[DFT-r2SCAN] copper molybdenum oxide Cu3MoO6 (P2_1/c): largest local moment = 0.62 μ_B, volume magnetization μ_0M = 0.09 T, energetic preference for ferromagnetism over the lowest-lying alternative ordering = -60 meV per magnetic atom
[DFT-r2SCAN] LuFeBC (Pm): largest local moment = 1.98 μ_B, volume magnetization μ_0M = 0.48 T, magnitude of the spin polarisation of the Fermi-level density of states = 70 %, energetic preference for ferromagnetism over the lowest-lying alternative ordering = 7.2 meV per magnetic atom
[DFT-r2SCAN] Ta-Co-Ru compound TaCo3Ru4 (P-6m2): largest local moment = 1.62 μ_B, volume magnetization μ_0M = 0.00 T, magnitude of the spin polarisation of the Fermi-level density of states = 0.00 %, energetic preference for ferromagnetism over the lowest-lying alternative ordering = -80 meV per magnetic atom
[DFT-r2SCAN] Ir-Cu compound Ir3Cu5 (Cmmm): largest local moment = 0.80 μ_B, volume magnetization μ_0M = 0.26 T, magnitude of the spin polarisation of the Fermi-level density of states = 14 %, energetic preference for ferromagnetism over the lowest-lying alternative ordering = 8 meV per magnetic atom
[DFT-r2SCAN] Sc5C3As (C2/m) (remark: the magnetic order is undecided): largest local moment = 0.15 μ_B, volume magnetization μ_0M = 0.00 T, magnitude of the spin polarisation of the Fermi-level density of states = 0.00 %, energetic preference for ferromagnetism over the lowest-lying alternative ordering = -4 meV per magnetic atom
[DFT-r2SCAN] Ac-Co-Ni compound AcCoNi2 (R-3m): largest local moment = 1.99 μ_B, volume magnetization μ_0M = 0.00 T, magnitude of the spin polarisation of the Fermi-level density of states = 0.00 %, energetic preference for ferromagnetism over the lowest-lying alternative ordering = -23.8 meV per magnetic atom
[DFT-r2SCAN] sodium manganese germanide NaMnGe (P4/nmm): largest local moment = 3.91 μ_B, volume magnetization μ_0M = 0.70 T, magnitude of the spin polarisation of the Fermi-level density of states = 12 %, energetic preference for ferromagnetism over the lowest-lying alternative ordering = 16 meV per magnetic atom
[DFT-r2SCAN] Pt2CoGa (I4/mmm): largest local moment = 2.04 μ_B, volume magnetization μ_0M = 0.46 T, magnitude of the spin polarisation of the Fermi-level density of states = 6 %, energetic preference for ferromagnetism over the lowest-lying alternative ordering = 95 meV per magnetic atom
[DFT-r2SCAN] scandium cobalt boride Sc4Co3B4 (P6/mmm) (remark: the magnetic order is undecided): largest local moment = 1.64 μ_B, volume magnetization μ_0M = 0.00 T, magnitude of the spin polarisation of the Fermi-level density of states = 0.00 %, energetic preference for ferromagnetism over the lowest-lying alternative ordering = -2 meV per magnetic atom
[DFT-r2SCAN] Nb-Fe-Co compound Nb2FeCo (Cm): largest local moment = 2.84 μ_B, volume magnetization μ_0M = 0.22 T, magnitude of the spin polarisation of the Fermi-level density of states = 16 %, energetic preference for ferromagnetism over the lowest-lying alternative ordering = -8 meV per magnetic atom
[DFT-r2SCAN] Mn8Pr4GeSi3C4 (Pmm2) (remark: 4f moments left out): largest local moment = 2.81 μ_B, volume magnetization μ_0M = 0.00 T, magnitude of the spin polarisation of the Fermi-level density of states = 2 %, energetic preference for ferromagnetism over the lowest-lying alternative ordering = -92 meV per magnetic atom
[r2SCAN+U+rVV10] CrMgC2O6 (C2/m) (remark: the magnetic order is undecided): largest local moment = 2.46 μ_B, volume magnetization μ_0M = 0.00 T, energetic preference for ferromagnetism over the lowest-lying alternative ordering = 0.0 meV per magnetic atom
[DFT-r2SCAN] Fe3Sr2PoO6 (I-42m): largest local moment = 3.48 μ_B, volume magnetization μ_0M = 0.00 T, energetic preference for ferromagnetism over the lowest-lying alternative ordering = -474 meV per magnetic atom
[r2SCAN+rVV10] Tl2Re3Cl18 (P1): largest local moment = 1.52 μ_B, volume magnetization μ_0M = 0.00 T, energetic preference for ferromagnetism over the lowest-lying alternative ordering = -63 meV per magnetic atom
[DFT-HSE06] MnOs2O6 (P42/mnm) (remark: the magnetic order is undecided): largest local moment = 3.57 μ_B, volume magnetization μ_0M = 0.06 T, energetic preference for ferromagnetism over the lowest-lying alternative ordering = -59 meV per magnetic atom
[DFT-r2SCAN] strontium molybdenum telluride Sr3MoTe5 (Amm2) (remark: the magnetic order is undecided): largest local moment = 1.46 μ_B, volume magnetization μ_0M = 0.00 T, magnitude of the spin polarisation of the Fermi-level density of states = 0.00 %
[r2SCAN+U] Sr3MnAsF5 (R-3m): largest local moment = 4.28 μ_B, volume magnetization μ_0M = 0.00 T, energetic preference for ferromagnetism over the lowest-lying alternative ordering = -209 meV per magnetic atom
[DFT-r2SCAN] iron aluminum germanide Fe6Al9Ge (P4/nmm): largest local moment = 1.11 μ_B, volume magnetization μ_0M = 0.00 T, magnitude of the spin polarisation of the Fermi-level density of states = 0.00 %
[r2SCAN+rVV10] manganese platinum arsenide Mn5PtAs2 (P2_1/c): largest local moment = 4.00 μ_B, volume magnetization μ_0M = 0.00 T, magnitude of the spin polarisation of the Fermi-level density of states = 0.00 %, energetic preference for ferromagnetism over the lowest-lying alternative ordering = -65 meV per magnetic atom
[r2SCAN+rVV10] Sc4MnCo6Si (P-3m1): largest local moment = 2.94 μ_B, volume magnetization μ_0M = 0.18 T
[DFT-r2SCAN] TiGe3N5 (R3m) (remark: the magnetic order is undecided): largest local moment = 0.48 μ_B, volume magnetization μ_0M = 0.10 T, magnitude of the spin polarisation of the Fermi-level density of states = 3 %, energetic preference for ferromagnetism over the lowest-lying alternative ordering = 0.0 meV per magnetic atom
[DFT-r2SCAN] Ti-Nb-Mn compound TiNbMn2 (Fm-3m): largest local moment = 0.82 μ_B, volume magnetization μ_0M = 0.13 T, magnitude of the spin polarisation of the Fermi-level density of states = 44 %
[r2SCAN+rVV10] titanium manganese nickel germanide Ti2MnNiGe2 (P2_1/m): largest local moment = 3.10 μ_B, volume magnetization μ_0M = 0.00 T, magnitude of the spin polarisation of the Fermi-level density of states = 0.00 %, energetic preference for ferromagnetism over the lowest-lying alternative ordering = -33 meV per magnetic atom
[r2SCAN+rVV10] Cu2SeO6 (P-1) (remark: the magnetic order is undecided): largest local moment = 0.62 μ_B, volume magnetization μ_0M = 0.00 T, energetic preference for ferromagnetism over the lowest-lying alternative ordering = -23 meV per magnetic atom